Simulation summary

With LAK on r2SCAN geometries, we obtain for an In atom (bonded to 5 O at 2.07 to 2.23 Å) in InGaZnO<sub>4</sub> (amorphous, quench rate = 270 K/ps) (defect-free, quenched sample 4) (remark: such values missed their lab check, which had only other elements; a learned potential made the glass; the sign means little, as η is near 1) a quadrupole coupling C_Q of ¹¹⁵In of -115 MHz.